Calculated properties

HISS+SOC predicts that the (100) face of scandium zirconium tantalum oxide ScZrTaO6 (P4_2nm, no. 102) (slab thickness = 9.6 Å) has an ionisation energy of 9.52 eV. HSE03 predicts that the (100) face of magnesium zinc selenide MgZn2Se3 (I-4m2, no. 119) (slab thickness = 8.1 Å) has an ionisation energy of 6.43 eV. HSE06 predicts that a (110) film of cesium thallium manganese chloride Cs2TlMnCl6 (roughly 8 angstroms thick, using the ordered phase's crystallographic axes) has an ionisation energy of 6.79 eV. PBEsol gives a sheet of Ga6Se5S (remark: doubtful) an ionisation energy of 5.92 eV. PBEsol gives the (10-11) face of 4H-germanium (P6_3/mmc, no. 194) (4.2-Å-thick slab passivated with hydrogen) an ionisation energy of 4.95 eV. r²SCAN-L gives a sheet of Hf2SSe3 an ionisation energy of 5.90 eV. r²SCAN+D3(BJ)-ATM predicts that a sheet of SbSeCl (C2/m, no. 12) (N = 4 layers) has an ionisation energy of 6.07 eV. HSE06 predicts that the (010) face of indium aluminum selenide InAlSe2 (Cc, no. 9) (slab thickness = 8.7 Å) has an ionisation energy of 5.68 eV. HISS gives a (010) film of magnesium cadmium selenide MgCd4Se5 (approx. thickness: 9 Å, orientation: {110} (parent cubic basis)) an ionisation energy of 6.75 eV. r2SCAN predicts that the (001) surface of Sr2Sn (Pnma) (10.0 Å film) has an ionisation energy of 2.64 eV. r2SCAN gives the (100) face of GaAlAsSb (Pmm2, no. 25) (slab thickness = 10.5 Å) an ionisation energy of 4.90 eV. EV93 gives the (010) face of scandium gallium aluminum nitride Sc2GaAlN4 (C2/m, no. 12) (slab thickness = 6.1 Å) an ionisation energy of 3.48 eV. EV93 predicts that the (010) surface of In3GaN2As2 (Cm) (7.7 Å film) has an ionisation energy of 4.59 eV. r2SCAN gives the (11-20) surface of SrNiTeO6 (P312) (7.5 Å film) (remark: doubtful: the cells may be in different spin or electronic states, so their differences needn't come from the stated change) an ionisation energy of 6.30 eV. mBEEF predicts that the (100) face of cesium lithium cadmium telluride CsLiCdTe2 (I-4m2, no. 119) (slab thickness = 11.5 Å) has an ionisation energy of 4.80 eV. HSE06 gives the (11-20) face of yttrium nickel zinc oxide Y2NiZnO6 (R-3, no. 148) (slab thickness = 8.1 Å) an ionisation energy of 7.33 eV. r2SCAN predicts that the (100) surface of Pb3O4 (Pbam) (13.6 Å film) has an ionisation energy of 6.27 eV. r2SCAN gives the (001) face of indium tin selenide InSnSe3 (P-1, no. 2) (slab thickness = 7.2 Å) an ionisation energy of 5.28 eV. r2SCAN gives the (100) surface of La2SbTe3 (P4/nmm) (8.8 Å film) an ionisation energy of 4.76 eV. BLYP predicts that a (100) film of Ca4GeS5 (about 9 Å thick, orientation given in the ordered crystal's axes, with lead in place of the outermost calcium) has an ionisation energy of 4.10 eV. PBEsol predicts that the (110) face of Ga2AsSb (I-42d, no. 122) (slab thickness = 4.2 Å) has an ionisation energy of 5.05 eV. r2SCAN gives the (010) surface of Rb3Li2I5 (Immm) (12.2 Å film) an ionisation energy of 5.61 eV. r²SCAN+D3(BJ) predicts that I-site Br (Br_I) (next to 1 Bi, 4 I, 4 O and 4 Y) in a sheet of YBiO2I2 (1 in every 8 substituted) (remark: doubtful) has an ionisation energy of 6.47 eV. MS1 predicts that the (010) surface of AgBi2Se3Cl (P21/m) (10.2 Å film) has an ionisation energy of 5.16 eV. vdW-DF2 gives the (110) surface of Lu2Ge2O7 (C2/m) (16.1 Å film) an ionisation energy of 6.98 eV. LDA predicts that a sheet of Ag2HfCl6 (P-31m) (3 layers) (remark: doubtful: the cell may not be fully relaxed) has an ionisation energy of 7.09 eV. PBEsol predicts that a (111) film of francium platinum iodide Fr2PtI6 (roughly 13 angstroms thick, using the ordered phase's crystallographic axes) has an ionisation energy of 5.38 eV. HISS predicts that the (110) face of BaSrCdPBi (Cmc2_1, no. 36) (slab thickness = 13.3 Å) has an ionisation energy of 3.03 eV. OFR2 predicts that the (110) face of scandium osmium chloride Sc4OsCl4 (C2/c, no. 15) (slab thickness = 15.9 Å) has an ionisation energy of 3.39 eV. LDA gives the (001) face of beryllium diphosphide (BeP2) (P4_12_12, no. 92) (slab thickness = 12.7 Å) an ionisation energy of 5.59 eV. r²SCAN+rVV10 predicts that the (11-20) face of uranium lanthanum oxide ULa2O6 (P-3m1, no. 164) (slab thickness = 7.8 Å) has an ionisation energy of 4.97 eV. optPBE-vdW predicts that the (100) face of magnesium manganese selenide Mg2MnSe3 (Imm2, no. 44) (slab thickness = 8.4 Å) (remark: not the ground state) has an ionisation energy of 5.58 eV.